DFT results

At the r²SCAN shifted to the HSE06 gap level, orthorhombic Ga₂Sn₂S₅ (Pna2₁, No. 33) shows a n_a(589 nm) of 2.89, a refractive index n_b at 589 nm of 3.04 and a refractive index along the c axis at 589 nm of 3.20.

According to DFT (r2SCAN), orthorhombic CaPtInSn (Amm2, No. 38) has an imaginary part of the dielectric constant due to interband transitions at 3 eV of 12 and an imaginary part of the dielectric constant due to interband transitions at 5 eV of 6.2.

According to DFT (r2SCAN), monoclinic cobalt digermanide (C2/m, No. 12) has a density of states at the Fermi level of 0.50 per eV per atom.

According to DFT (r2SCAN), PtAg6Au5 (C2/m) has a free-carrier plasma energy without interband screening of 7.22 eV, a lowest principal unscreened plasma frequency of 6.82 eV, a Q_LSP (−ε′/ε″) at 633 nm of 1.3, a solar absorptance α_s (opaque) of 23 %, a visible light transmission (VLT) through a 10 nm film of 44 % and a spectral extent of optical hyperbolicity of 0.00 eV.

According to hybrid DFT (HSE06), monoclinic Ba₂GeTe₃ (C2/c, No. 15) has a theoretical band gap of 2.26 eV.

At the r²SCAN+rVV10 level, trigonal RbCu₃Se₂ (P3̄m1, No. 164) shows an E_f of -0.47 eV per atom.

At the DFT (r2SCAN) level, rhombohedral Ba₂Mg₁₅In₂ (R3̄m, No. 166) shows a worst-axis ρ_0λ of 35.8 ×10⁻¹⁶ Ω m².

According to DFT (r2SCAN), MgAu4Al3 (I4/mmm) has a shear modulus μ of 20.4 GPa, a Young modulus of 58.1 GPa, a Poisson's ratio σ of 0.42, a ρ_calc of 11.3 g/cm^3, a bulk modulus −V(∂P/∂V) of 125 GPa and an elastic anisotropy index Aᵁ of 3.6.

At the DFT (r2SCAN) level, tetragonal Sr₂AgIn₄Ga₃ (P4̄m2, No. 115) shows a nearest-neighbour bond length d(In–Ga) of 2.66 angstrom, a nearest-neighbour bond length d(Ag–In) of 2.77 angstrom and a nearest-neighbour bond length d(Sr–Ga) of 3.52 angstrom.

According to DFT (r2SCAN), tetragonal NbRhGa₂ (P4/mmm, No. 123) has an average volume of niobium atoms by Bader partitioning of 16.1 Å³, an average volume of rhodium atoms by Bader partitioning of 16.7 Å³ and an average volume of gallium atoms by Bader partitioning of 13.4 Å³.

At the DFT (r2SCAN) level, NbMnRh2 (P4/mmm) shows a bulk modulus B_0 of 210 GPa.

According to DFT (r2SCAN), rhombohedral Cs₃K₃CdCl₈ (R3̄m, No. 166) has a r2SCAN band gap without spin-orbit coupling of 4.69 eV.